DFT results

orthorhombic BeHgS₂ (#31) by DFT (r2SCAN) → electron band mass 0.24 m_e